Computed values

aluminium trifluoride, PKA on the F sublattice, α-AlF3 structure, bonded to 2 Al, 176-atom cell at 0 K; r²SCAN molecular dynamics (remark: not checked against measurements); mean E_d for any lasting damage, 6 random directions: 31.7 eV; minimum E_d over 12 tried directions, any surviving damage: 15.0 eV; mean displacement threshold energy for Frenkel pair creation, pair not necessarily involving the primary knock-on atom, averaged over 6 random recoil directions: 31.7 eV; minimum E_d for Frenkel-pair formation over 12 recoil directions, any atom displaced: 15.0 eV